DFT results

Q: What does rev-vdW-DF2 give for the reaction Ru(EtCp)(dmpd)* + O* → Ru(CH3C(CH)CHC(CH2)CH3)(EtCp)* + OH* on Ru(0001) (dmpd: 2,4-dimethylpentadienyl)?
A: The C-H distance in the transition state (breaking bond) is 1.44 Å, the H-O distance in the transition state (forming bond) is 1.24 Å, the magnitude of the transition state's imaginary frequency (rigid slab) is 1378 cm-1, the net Bader charge on the adsorbate in the transition state is -0.64 e and the zero-point correction to the forward barrier is -0.12 eV.